Simulation summary

Task: estimate the r²SCAN+rVV10 result for Hf-doped layered hexagonal AlN with charge-compensating cation vacancies (Hf on 6.25%, vacancies on 2.08% of cation sites), layers held flat (epitaxial constraint: wurtzite-phase (0001), biaxial strain -3%, single quasirandom configuration, Al$_{44}$Hf$_{3}$N$_{48}$).
Answer: effective coordination number around Al 3.2, mean interatomic distance from Al to its bonded neighbors 1.765 angstrom, effective coordination number around Hf 4.1, mean interatomic distance from Hf to its bonded neighbors 1.975 angstrom, effective coordination number around N 3.1 and mean interatomic distance from N to its bonded neighbors 1.772 angstrom

Task: estimate the r²SCAN+rVV10 result for zinc blende AlN with B on 4.17% of the cation sites and Gd on 4.17% of the cation sites (stress-free, one quasi-random Al44B2Gd2N48 cell).
Answer: effective coordination number around Al 4.0, mean interatomic distance from Al to its bonded neighbors 1.893 angstrom, effective coordination number around Gd 4.0, mean interatomic distance from Gd to its bonded neighbors 2.197 angstrom, effective coordination number around B 3.9 and mean interatomic distance from B to its bonded neighbors 1.675 angstrom